DFT results

compound  space group  functional  remark  result
Y5Si2Sb2  Cmce  DFT (r2SCAN)  -  rms group velocity of electrons at the Fermi energy 2.33 10⁵ m/s; a-axis plasma frequency 1.43 eV; intraband plasma frequency for b-axis polarisation 2.20 eV; ωp,c 2.09 eV
LiCrGe2O6  C2/c  r²SCAN+U  the magnetic order is undecided  net spin moment 0.30 Bohr magnetons per atom
TiNbB2  Amm2  DFT (r2SCAN)  -  spin polarization of the current (negative for minority spin) 0.00 %; lowest Drude plasma frequency in any crystal direction 3.53 eV; max. eigenvalue of the ωp tensor 6.48 eV; ρλ figure of merit 11.3 10⁻¹⁶ Ω m²; ρλ figure of merit along the optimum axis 6.3 10⁻¹⁶ Ω m²; ρ0λ along the worst transport axis 19.0 10⁻¹⁶ Ω m²
Ca4LaTe5  I4/m  DFT (r2SCAN)  -  cell volume per atom 32.7 A^3/atom